{"compound": "Cs3Tm11Te18", "space_group": "C2/m", "method": "r2SCAN+rVV10", "electron density of states mass [m_e]": 0.76, "effective density of conduction states at 300 K [per cm³]": 1.7e+19, "distance to the next conduction band [eV]": 0.09, "hole mass [m_e]": 0.67, "hole density of states mass [m_e]": 0.99, "effective density of valence states at 300 K [per cm³]": 2.5e+19}